Calculated properties

Q: What does r2SCAN meta-GGA give for LiCuMnS₂ in #10?
A: The net magnetization is 0.00 Bohr magnetons per atom.

Q: What does r2SCAN+rVV10 give for Mo₂BrF₅ in #8?
A: The ΔEf is -2.25 eV/atom.

Task: estimate the r2SCAN+rVV10 result for Sr₃SnSe₄ in #160.
Answer: volume 30.1 Å³/atom

Q: What does r2SCAN meta-GGA give for Sc₂Ni₂In in #127?
A: The incompressibility is 107 GPa.